DFT results

amorphous HfO2 with 6.7 OH per nm², HfCl4 adsorbed on a full inhibitor layer of dichlorodimethylsilane (bound by SiMe2Cl2 + H* → SiC2H6Cl* + HCl; 3.3 per nm²), 1.19 nm² cell by transition-state theory on ωB97M-V//r2SCAN+rVV10 (remark: not checked against measurements; one patch of a glass that a learned potential made; with estimated vibrations) → Arrhenius E_a for molecular desorption at 250 °C 0.80 eV, log10[k_des,mol (s⁻¹)] at 150 °C 8.7, log10[k_des,mol (s⁻¹)] at 250 °C 10.5, log10[k_des,mol (s⁻¹)] at 350 °C 11.8